wurtzite aluminium nitride, Sb dopant on a N site (SbN), charge +3, spin 3/2, about C3v symmetry, nucleus: N with 4 Al at 1.82 to 1.91 Å, 3.42 Å from the atom with the most spin, mean of 3 alike
functional: r2SCAN on HSE06 geometries
remark: the ground state is unsure
quadrupole coupling eQVzz/h of ¹⁴N: 0.26 MHz
net spin on the atom (in its Voronoi cell): 0.055 electrons